Simulation summary

| crystal | symmetry | case | theory | HSE06 conduction band offset at the most stable surface relative to Si [eV] | HSE06 hole barrier Φh from Si at the lowest-energy surface [eV] | minimum band offset relative to silicon (HSE06) [eV] |
|---|---|---|---|---|---|---|
| trigonal Li2SnF6 | P-31m | (0001) surface, against: Si | band alignment (HSE06, as a correction to r2SCAN+rVV10) | 0.41 | 6.18 | 0.41 |